{"formula": "amorphous In-Ga-Zn oxide (In:Ga:Zn = 1:1:2)", "case": "Zn atom (bonded to 4 O; 2.76 Å from the defect) at an O vacancy holding two H (charge +2; as one H on metal and a hydroxyl; the missing O was bonded to 2 In and 2 Zn; nearest metals In at 2.0 Å, Zn at 2.5 Å, In at 2.8 Å, Zn at 3.1 Å and Zn at 3.5 Å)", "xc": "r²SCAN", "remark": "not checked against measurements; a learned potential made the glass; without the cell's charged background, about 0.2 eV higher per unit of positive charge; with the core hole its sign may differ", "ΔE_B(Zn 1s, initial state) with respect to the pristine-film Zn average [eV]": 0.57, "initial-state contribution to the Zn 1s binding energy shift, referenced to the same atom with no defect present [eV]": 0.32}
{"formula": "amorphous 1:3:6 indium-gallium-zinc oxide", "case": "Zn atom (bonded to 4 O; 2.97 Å from the defect) at interstitial H (charge -1; as H on metal; nearest metals Zn at 1.6 Å, Zn at 1.7 Å, Zn at 2.7 Å, Zn at 3.0 Å and Zn at 3.0 Å)", "xc": "r²SCAN", "remark": "not checked against measurements; a learned potential made the glass; usually not the lowest form at this charge; without the cell's charged background, about 0.2 eV higher per unit of positive charge; with the core hole its sign may differ", "ΔE_B(Zn 1s, initial state) with respect to the pristine-film Zn average [eV]": 0.37, "initial-state contribution to the Zn 1s binding energy shift, referenced to the same atom with no defect present [eV]": -0.13}
{"formula": "amorphous In-Ga-Zn oxide (In:Ga:Zn = 1:3:2)", "case": "Zn atom (neighbours O at 1.93, 1.97, 1.98 and 2.00 Å; nearest metal Ga at 2.68 Å), defect-free, quenched sample 7", "xc": "r²SCAN", "remark": "not checked against measurements; a learned potential made the glass", "ΔE_B(Zn 1s, initial state) with respect to the pristine-film Zn average [eV]": -0.30}
{"formula": "amorphous 2:1:1 indium-gallium-zinc oxide", "case": "Zn atom (bonded to 4 O; 3.40 Å from the defect) at interstitial H (charge -1; as a hydroxyl; nearest metals In at 2.6 Å, In at 2.6 Å, Ga at 2.6 Å, In at 3.0 Å and In at 3.1 Å)", "xc": "r²SCAN", "remark": "not checked against measurements; a learned potential made the glass; it may ionize in a larger cell; metals trap two of the electrons, and in HSE06 such forms are almost never as stable as charge +1; includes a lasting rearrangement of the glass; without the cell's charged background, about 0.2 eV higher per unit of positive charge; with the core hole its sign may differ", "ΔE_B(Zn 1s, initial state) with respect to the pristine-film Zn average [eV]": -0.38, "initial-state contribution to the Zn 1s binding energy shift, referenced to the same atom with no defect present [eV]": 0.11}
{"formula": "amorphous 2:2:1 indium-gallium-zinc oxide", "case": "Zn atom (neighbours O at 1.98, 1.99, 2.01, 2.06 and 2.27 Å; nearest metal Ga at 2.72 Å), quenched, defect-free, sample ID 4", "xc": "r²SCAN", "remark": "not checked against measurements; a learned potential made the glass", "ΔE_B(Zn 1s, initial state) with respect to the pristine-film Zn average [eV]": -0.38}
{"formula": "amorphous InGaZnO4 quenched at 270 K/ps", "case": "Zn atom (bonded to 4 O; to 5 O without the defect; 3.14 Å from the defect) at interstitial H (charge -1; as H on metal; nearest metals Zn at 1.6 Å, Zn at 2.0 Å, In at 2.7 Å, Ga at 2.8 Å and Zn at 3.1 Å)", "xc": "r²SCAN", "remark": "not checked against measurements; a learned potential made the glass; usually not the lowest form at this charge; includes a lasting rearrangement of the glass; without the cell's charged background, about 0.2 eV higher per unit of positive charge; with the core hole its sign may differ", "ΔE_B(Zn 1s, initial state) with respect to the pristine-film Zn average [eV]": -0.10, "initial-state contribution to the Zn 1s binding energy shift, referenced to the same atom with no defect present [eV]": 0.25}
{"formula": "amorphous 1:2:1 indium-gallium-zinc oxide", "case": "Zn atom (bonded to 4 O; 3.69 Å from the defect) at interstitial H (charge -1; as H on metal; nearest metals Ga at 1.7 Å, In at 2.1 Å, In at 2.4 Å, Zn at 2.8 Å and In at 3.0 Å)", "xc": "r²SCAN", "remark": "not checked against measurements; a learned potential made the glass; usually not the lowest form at this charge; includes a lasting rearrangement of the glass; without the cell's charged background, about 0.2 eV higher per unit of positive charge; with the core hole its sign may differ", "ΔE_B(Zn 1s, initial state) with respect to the pristine-film Zn average [eV]": 0.05, "initial-state contribution to the Zn 1s binding energy shift, referenced to the same atom with no defect present [eV]": -0.27}
{"formula": "amorphous 2:1:2 indium-gallium-zinc oxide", "case": "Zn atom (bonded to 4 O; 3.69 Å from the defect) at interstitial H (charge -1; as a hydroxyl; nearest metals Zn at 2.6 Å, In at 2.7 Å, In at 2.7 Å, Zn at 2.9 Å and In at 2.9 Å)", "xc": "r²SCAN", "remark": "not checked against measurements; a learned potential made the glass; it may ionize in a larger cell; metals trap two of the electrons, and in HSE06 such forms are almost never as stable as charge +1; without the cell's charged background, about 0.2 eV higher per unit of positive charge; with the core hole its sign may differ", "ΔE_B(Zn 1s, initial state) with respect to the pristine-film Zn average [eV]": 0.01, "initial-state contribution to the Zn 1s binding energy shift, referenced to the same atom with no defect present [eV]": -0.02}
{"formula": "amorphous indium zinc oxide with an atomic In:Zn ratio of 1:3", "case": "Zn atom (with a share of the trapped electrons; neighbours O at 1.92, 1.99 and 2.13 Å; nearest metal Zn at 2.39 Å; 1.83 Å from the defect) at an O vacancy holding one H (charge -1; as H on metal; the missing O was bonded to 1 In and 3 Zn; nearest metals Zn at 1.5 Å, Zn at 1.7 Å, Zn at 1.8 Å, Zn at 2.6 Å and Zn at 2.9 Å)", "xc": "r²SCAN", "remark": "not checked against measurements; a learned potential made the glass; metals trap two of the electrons, and in HSE06 such forms are almost never as stable as charge +1; without the cell's charged background, about 0.2 eV higher per unit of positive charge; with the core hole its sign may differ", "ΔE_B(Zn 1s, initial state) with respect to the pristine-film Zn average [eV]": 0.77, "initial-state contribution to the Zn 1s binding energy shift, referenced to the same atom with no defect present [eV]": 0.88}
{"formula": "amorphous gallium zinc oxide with an atomic Ga:Zn ratio of 1:5", "case": "Zn atom (bonded to 4 O; 2.67 Å from the defect) at interstitial H (charge +1; as a hydroxyl; nearest metals Zn at 2.4 Å, Zn at 2.6 Å, Zn at 2.6 Å, Zn at 2.6 Å and Zn at 2.7 Å)", "xc": "r²SCAN", "remark": "not checked against measurements; a learned potential made the glass; without the cell's charged background, about 0.2 eV higher per unit of positive charge; with the core hole its sign may differ", "ΔE_B(Zn 1s, initial state) with respect to the pristine-film Zn average [eV]": 0.52, "initial-state contribution to the Zn 1s binding energy shift, referenced to the same atom with no defect present [eV]": 0.24}
{"formula": "amorphous 1:1:4 indium-gallium-zinc oxide", "case": "Zn atom (bonded to 4 O; 3.84 Å from the defect) at an O vacancy (charge 0; the missing O was bonded to 1 In, 1 Ga and 1 Zn; nearest metals In at 1.9 Å, Zn at 2.0 Å, Ga at 2.0 Å, Zn at 3.2 Å and Zn at 3.3 Å)", "xc": "r²SCAN", "remark": "not checked against measurements; a learned potential made the glass; it may ionize in a larger cell; with the core hole its sign may differ", "ΔE_B(Zn 1s, initial state) with respect to the pristine-film Zn average [eV]": 0.23, "initial-state contribution to the Zn 1s binding energy shift, referenced to the same atom with no defect present [eV]": 0.29}
{"formula": "amorphous indium zinc oxide with an atomic In:Zn ratio of 1:1", "case": "Zn atom (bonded to 4 O; 2.74 Å from the defect) at interstitial H (charge -1; as H on metal; nearest metals In at 1.8 Å, Zn at 2.3 Å, Zn at 2.7 Å, Zn at 2.9 Å and Zn at 3.0 Å)", "xc": "r²SCAN", "remark": "not checked against measurements; a learned potential made the glass; usually not the lowest form at this charge; includes a lasting rearrangement of the glass; without the cell's charged background, about 0.2 eV higher per unit of positive charge; with the core hole its sign may differ", "ΔE_B(Zn 1s, initial state) with respect to the pristine-film Zn average [eV]": -0.28, "initial-state contribution to the Zn 1s binding energy shift, referenced to the same atom with no defect present [eV]": 0.21}
{"formula": "amorphous 10:1:1 indium-gallium-zinc oxide", "case": "Zn atom (bonded to 4 O; to 5 O without the defect; 2.27 Å from the defect) at an O vacancy (charge +2; the missing O was bonded to 3 In and 1 Zn; nearest metals Zn at 2.3 Å, In at 2.3 Å, In at 2.4 Å, In at 2.7 Å and Zn at 3.1 Å)", "xc": "r²SCAN", "remark": "not checked against measurements; a learned potential made the glass; without the cell's charged background, about 0.2 eV higher per unit of positive charge; with the core hole its sign may differ", "ΔE_B(Zn 1s, initial state) with respect to the pristine-film Zn average [eV]": 0.36, "initial-state contribution to the Zn 1s binding energy shift, referenced to the same atom with no defect present [eV]": 0.56}
{"formula": "amorphous In-Ga-Zn oxide (In:Ga:Zn = 5:1:6)", "case": "Zn atom (bonded to 4 O; to 5 O without the defect; 2.31 Å from the defect) at interstitial H (charge -1; as a hydroxyl; nearest metals Zn at 2.3 Å, Zn at 2.4 Å, In at 2.7 Å, In at 2.7 Å and In at 3.1 Å)", "xc": "r²SCAN", "remark": "not checked against measurements; a learned potential made the glass; metals trap two of the electrons, and in HSE06 such forms are almost never as stable as charge +1; includes a lasting rearrangement of the glass; without the cell's charged background, about 0.2 eV higher per unit of positive charge; with the core hole its sign may differ", "ΔE_B(Zn 1s, initial state) with respect to the pristine-film Zn average [eV]": -0.19, "initial-state contribution to the Zn 1s binding energy shift, referenced to the same atom with no defect present [eV]": -0.10}
{"formula": "amorphous indium zinc oxide with an atomic In:Zn ratio of 1:5", "case": "Zn atom (bonded to 4 O; 2.76 Å from the defect) at interstitial H (charge +1; as a hydroxyl; nearest metals Zn at 2.4 Å, Zn at 2.4 Å, Zn at 2.4 Å, Zn at 2.5 Å and Zn at 2.5 Å)", "xc": "r²SCAN", "remark": "not checked against measurements; a learned potential made the glass; without the cell's charged background, about 0.2 eV higher per unit of positive charge; with the core hole its sign may differ", "ΔE_B(Zn 1s, initial state) with respect to the pristine-film Zn average [eV]": 0.20, "initial-state contribution to the Zn 1s binding energy shift, referenced to the same atom with no defect present [eV]": 0.12}
{"formula": "amorphous 3:1:1 indium-gallium-zinc oxide", "case": "Zn atom (bonded to 4 O; 4.00 Å from the defect) at interstitial H (charge -1; as H on metal; nearest metals Zn at 1.7 Å, In at 1.9 Å, Zn at 2.3 Å, In at 2.7 Å and In at 3.3 Å)", "xc": "r²SCAN", "remark": "not checked against measurements; a learned potential made the glass; usually not the lowest form at this charge; includes a lasting rearrangement of the glass; without the cell's charged background, about 0.2 eV higher per unit of positive charge; with the core hole its sign may differ", "ΔE_B(Zn 1s, initial state) with respect to the pristine-film Zn average [eV]": -0.28, "initial-state contribution to the Zn 1s binding energy shift, referenced to the same atom with no defect present [eV]": -0.14}